Calculated properties

With RPBE//rev-vdW-DF2, we obtain for the reaction H2* + I* → HI* + H* on Al/Cu-terminated η2-CuAl(001) (axes b < c < a) (remark: not checked against measurements) a surface reaction energy ΔE, each adsorbate in its own cell of 1.43 eV.

Calculations on the reaction HCOOH* → HCO* + OH* on Rh(211) precovered with 1.7 (Cp) per nm² (1.78 nm² cell) with optB88-vdW//rev-vdW-DF2 (remark: not checked against measurements; the search may have missed a lower arrangement of the layer) yield a surface reaction energy ΔE, each adsorbate in its own cell of -0.54 eV.

With r2SCAN on r2SCAN+rVV10 geometries, we obtain for the reaction Mg-O + NH3 → Mg-NH2 + H-O of one molecule with one Mg-O bond in MgSiO3 glass (at one 1.88 Å bond picked for a low product, with the attacked Mg bonded to 4 O, and the leaving O to 1 Si and 2 Mg at angles of 118° and 119° to the bond) (remark: the same calculation in r2SCAN+rVV10 missed its lab check on reaction energies; a learned potential made the glass; other bonds change too; the search is unsure in glasses with a metal; the attacked bond doesn't fully break) a net reaction energy E_rxn (reference: molecule in vacuum and empty glass matrix, negative values favorable) of -0.27 eV.

With rev-vdW-DF2, we obtain for the surface reaction CH2C(O)CHCCH_ads → CH2C(O)CHCC_ads + H_ads on RuAl(110), Al/Ru termination (remark: not checked against measurements) a surface reaction energy ΔE, each adsorbate in its own cell of -0.17 eV.